First-principles data

## amorphous HfO<sub>2</sub> film surface with an areal OH density of 6.7/nm², reaction [I]* + HfCp(NMe2)3 → NMe2* + [I]Hf(C5H5)(NMe2)2 (HfCp(NMe2)3 = (cyclopentadienyl)tris(dimethylamido)hafnium) at a full inhibitor layer of iodoethane (bound by EtI → C2H5* + I*; 1.7 per nm²), less one molecule per cell,, 1.19 nm² slab cell, gas phase at 10 Pa
transition-state theory on rev-vdW-DF2//r2SCAN+rVV10 results
remark: not checked against measurements; one patch of a glass that a learned potential made; with estimated vibrations
log10 of the rate constant of the reaction from the adsorbed state in s⁻¹ (250 °C): -3.3

## amorphous InGaZnO<sub>4</sub> film surface with an areal OH density of 6.9/nm², reaction O-[C3H9Si]* + HfCl4 → O-HfCl3* + [C3H9Si]Cl at a full inhibitor layer of (dimethylamino)trimethylsilane (bound by SiMe3(NMe2) + H* → SiC3H9* + C2H7N; 3.4 per nm²), less one molecule per cell,, 1.16 nm² slab cell, gas phase at 10 Pa
transition-state theory on ωB97M-V//r2SCAN+rVV10 results
remark: not checked against measurements; one patch of a glass that a learned potential made; the slab has a lower form; with estimated vibrations
log10 of the rate constant of the reaction from the adsorbed state in s⁻¹ (250 °C): 2.5

## amorphous TiO<sub>2</sub> film surface with an areal OH density of 4.1/nm², reaction [C6H5N]H* + Hf(NMe2)4 → [C6H5N]Hf(NMe2)3* + HNMe2 (Hf(NMe2)4 = tetrakis(dimethylamido)hafnium) at a full inhibitor layer of aniline (bound by aniline + OH* → C6H6N* + H2O; 2.7 per nm²), 1.46 nm² slab cell, gas phase at 10 Pa
transition-state theory on optB88-vdW//r2SCAN+rVV10 results
remark: not checked against measurements; one patch of a glass that a learned potential made; with estimated vibrations
log10 of the rate constant of the reaction from the adsorbed state in s⁻¹ (250 °C): -3.6

## clean TiN(100) surface, reaction thiophene → C4H3S* + H* (by C-H scission, with the H going to the surface's N), 1.16 nm² slab cell, gas phase at 10 Pa
transition-state theory on rev-vdW-DF2//r2SCAN+rVV10 results
remark: this method missed its lab check on sticking probabilities; its electronic state is in doubt; with estimated vibrations
log10 of the rate constant of the reaction from the adsorbed state in s⁻¹ (250 °C): 0.8

## bare molybdenum(110), reaction [C4H9S]* + MoCp2H2 → H* + [C4H9S]MoH(C5H5)2 (MoCp2H2 = bis(cyclopentadienyl)dihydridomolybdenum) at a full inhibitor layer of butanethiol (bound by BuSH → C4H9S* + ½ H2; 5.9 per nm²), 1.54 nm² slab cell, gas phase at 10 Pa
transition-state theory on optB88-vdW//r2SCAN+rVV10 results
remark: not checked against measurements; a higher saddle may lie on the way; from a constrained structure, not a true saddle; other bonds change too; the top may be a constrained point on the way into the layer; with estimated vibrations
log10 of the rate constant of the reaction from the adsorbed state in s⁻¹ (250 °C): -39.7

## amorphous Si3N4 with 4.3 NH2 and 4.3 NH per nm², reaction [C2H3O2]* + Ru(dmbd)(CO)3 → [C2H3O2]Ru(dmbd)(CO)2* + CO (Ru(dmbd)(CO)3 = tricarbonyl(2,3-dimethylbutadiene)ruthenium) at a full inhibitor layer of acetic acid (bound by AcOH + NH2* → C2H3O2* + NH3; 4.3 per nm²), 1.16 nm² cell, gas at 10 Pa
transition-state theory on optB88-vdW//r2SCAN+rVV10 results
remark: not checked against measurements; from a constrained structure, not a true saddle; its edge-sharing tetrahedra may be unusually reactive; one patch of a glass that a learned potential made; the slab has a lower form; the true top may be higher; with estimated vibrations
log10 of the rate constant of the reaction from the adsorbed state in s⁻¹ (250 °C): -7.4

## bare copper(111), reaction HfCpCl3 → Hf(C5H5)Cl2* + Cl* (HfCpCl3 = trichloro(cyclopentadienyl)hafnium) at a full inhibitor layer of butanethiol (bound by BuSH → C4H9S* + ½ H2; 6.1 per nm²), 1.48 nm² slab cell, gas phase at 10 Pa
transition-state theory on optB88-vdW//r2SCAN+rVV10 results
remark: not checked against measurements; a surface atom is drawn up, over an unknown barrier; from a constrained structure, not a true saddle; its electronic state is in doubt; with estimated vibrations
log10 of the rate constant of the reaction from the adsorbed state in s⁻¹ (250 °C): -20.9

## bare Ru(0001), reaction Si(OH)(OtBu)3 → Si(OH)(OtBu)2* + OtBu* (Si(OH)(OtBu)3 = tris(tert-butoxy)(hydroxy)silane), 1.01 nm² cell, gas at 10 Pa
transition-state theory on optB88-vdW//r2SCAN+rVV10 results
remark: r2SCAN+rVV10 missed its lab check on sticking probabilities; crowded by its periodic images
log10 of the rate constant of the reaction from the adsorbed state in s⁻¹ (250 °C): 4.7

## amorphous SiO<sub>2</sub> film surface with an areal OH density of 4.1/nm², reaction O-H* + MoF6 → O-MoF5* + HF at a full inhibitor layer of acetic acid (bound by AcOH + OH* → C2H3O2* + H2O; 3.4 per nm²), less one molecule per cell,, 1.45 nm² slab cell, gas phase at 10 Pa
transition-state theory on HSE06-D3(BJ)//r2SCAN+rVV10 results
remark: not checked against measurements; one patch of a glass that a learned potential made; the slab has a lower form; with estimated vibrations
log10 of the rate constant of the reaction from the adsorbed state in s⁻¹ (400 °C): 7.1

## hydroxylated monoclinic ZrO2(-111), with 4.5 bridging OH per nm², reaction O-H* + Hf(NMe2)4 → O-Hf(NMe2)3* + HNMe2 (Hf(NMe2)4 = tetrakis(dimethylamido)hafnium) at a full inhibitor layer of butanal (bound by butanal + H* → C4H9O*; 3.0 per nm²), 1.33 nm² cell, gas at 10 Pa
transition-state theory on rev-vdW-DF2//r2SCAN+rVV10 results
remark: not checked against measurements; an unconfirmed saddle; with estimated vibrations
log10 of the rate constant of the reaction from the adsorbed state in s⁻¹ (250 °C): -3.9

## bare tungsten(110), reaction HfCp(NMe2)3 → Hf(C5H5)(NMe2)2* + NMe2* (HfCp(NMe2)3 = (cyclopentadienyl)tris(dimethylamido)hafnium) at a full inhibitor layer of butylphosphonic acid (bound by BuPO3H2 → PC4H10O3* + ½ H2; 5.4 per nm²), 1.48 nm² slab cell, gas phase at 10 Pa
transition-state theory on optB88-vdW//r2SCAN+rVV10 results
remark: not checked against measurements; a surface atom is drawn up, over an unknown barrier; from a constrained structure, not a true saddle; with estimated vibrations
log10 of the rate constant of the reaction from the adsorbed state in s⁻¹ (250 °C): -84.4

## amorphous Al<sub>2</sub>O<sub>3</sub> film surface with an areal OH density of 7.2/nm², reaction [C2F3O2]* + MoO2Cl2 → Cl* + [C2F3O2]MoO2Cl* at a full inhibitor layer of CF3COOH (bound by CF3COOH + OH* → C2O2F3* + H2O; 3.6 per nm²), 1.11 nm² slab cell, gas phase at 10 Pa
transition-state theory on HSE06-D3(BJ)//r2SCAN+rVV10 results
remark: not checked against measurements; one patch of a glass that a learned potential made; the slab has a lower form; with estimated vibrations
log10 of the rate constant of the reaction from the adsorbed state in s⁻¹ (400 °C): 1.8

## Si(100)-p(2×2) (bare surface, buckled dimers), reaction PH2(tBu) → PH2* + tBu* (PH2(tBu) = (tert-butyl)phosphine), 1.18 nm² slab cell, gas phase at 10 Pa
transition-state theory on rev-vdW-DF2//r2SCAN+rVV10 results
remark: this method missed its lab check on sticking probabilities; a higher saddle may lie on the way; a lower path may exist; with estimated vibrations
log10 of the rate constant of the reaction from the adsorbed state in s⁻¹ (250 °C): -0.7

## amorphous WO<sub>3</sub> with 4.1 OH/nm² (model of the native oxide on W), reaction SiMe3(NMe2) → SiMe3* + NMe2* (SiMe3(NMe2) = (dimethylamino)trimethylsilane), 1.46 nm² slab cell, gas phase at 10 Pa
transition-state theory on rev-vdW-DF2//r2SCAN+rVV10 results
remark: this method missed its lab check on sticking probabilities; one patch of a glass that a learned potential made; with estimated vibrations
log10 of the rate constant of the reaction from the adsorbed state in s⁻¹ (250 °C): 5.4

## amorphous Ta2O5 with 4.7 OH per nm², reaction [C5H7O2]* + HfCl4 → Cl* + [C5H7O2]HfCl3* at a full inhibitor layer of acetylacetone (enol) (bound by Hacac + OH* → C5H7O2* + H2O; 3.1 per nm²), 1.27 nm² cell, gas at 10 Pa
transition-state theory on rev-vdW-DF2//r2SCAN+rVV10 results
remark: not checked against measurements; from a constrained structure, not a true saddle; one patch of a glass that a learned potential made; the slab has a lower form; the top may be a constrained point on the way into the layer; with estimated vibrations
log10 of the rate constant of the reaction from the adsorbed state in s⁻¹ (250 °C): 0.9